First-principles data

According to r2SCAN, an In atom (bonded to 6 O; 3.91 Å from the defect) at interstitial H (charge -1; as H on metal; nearest metals In at 1.8 Å, In at 1.9 Å, Ga at 2.8 Å, In at 3.1 Å and In at 3.4 Å) in amorphous In-Ga-O with In:Ga = 3:1 (remark: such values missed their lab check, which had only other elements; a learned potential made the glass; usually not the lowest form at this charge) has a C_Q (e²qQ/h) of ¹¹⁵In of 208 MHz and a quadrupolar asymmetry of 0.85.
At the LAK on r2SCAN geometries level, an In atom (with a share of the trapped electrons; neighbours O at 2.12, 2.13, 2.23 and 2.34 Å; nearest metal In at 2.90 Å; 1.53 Å from the defect) at an O vacancy (charge 0; the missing O was bonded to 3 In; nearest metals In at 1.5 Å, In at 1.9 Å, In at 2.7 Å, In at 2.8 Å and Zn at 2.9 Å) in amorphous In-Zn oxide (In:Zn = 5:1) (remark: such values missed their lab check, which had only other elements; a learned potential made the glass; the sign means little, as η is near 1) shows a C_Q (e²qQ/h) of ¹¹⁵In of -153 MHz and a quadrupolar asymmetry of 0.80.
At the r2SCAN with semicore states level, an In atom (bonded to 5 O at 2.10 to 2.17 Å) in amorphous In-Ga-O with In:Ga = 2:1 (sample 7, generated by quenching, no defect introduced) (remark: such values missed their lab check, which had only other elements; a learned potential made the glass) shows a C_Q (e²qQ/h) of ¹¹⁵In of 246 MHz.
According to LAK on r2SCAN geometries, an In atom (bonded to 6 O; 2.91 Å from the defect) at interstitial H (charge +1; as a hydroxyl; nearest metals Ga at 2.4 Å, Ga at 2.4 Å, In at 2.8 Å, In at 2.9 Å and Ga at 3.0 Å) in amorphous In-Ga-O with In:Ga = 1:1 (remark: such values missed their lab check, which had only other elements; a learned potential made the glass; includes a lasting rearrangement of the glass) has a C_Q (e²qQ/h) of ¹¹⁵In of 38 MHz.
According to HSE06 on r2SCAN geometries, an In atom (bonded to 6 O; 3.50 Å from the defect) at an O vacancy holding two H (charge +2; as one H on metal and a hydroxyl; the missing O was bonded to 2 Ga and 1 Zn; nearest metals Ga at 1.8 Å, Zn at 1.9 Å, Ga at 2.8 Å, Ga at 3.2 Å and In at 3.5 Å) in amorphous indium gallium zinc oxide with an atomic ratio of In:Ga:Zn = 10:1:1 (remark: such values missed their lab check, which had only other elements; a learned potential made the glass) has a C_Q (e²qQ/h) of ¹¹⁵In of 271 MHz.
According to LAK on r2SCAN geometries, an In atom (bonded to 6 O at 2.07 to 2.52 Å) in In$_2$O$_3$ in the amorphous state (sample 6, generated by quenching, no defect introduced) (remark: such values missed their lab check, which had only other elements; a learned potential made the glass) has a C_Q (e²qQ/h) of ¹¹⁵In of 156 MHz.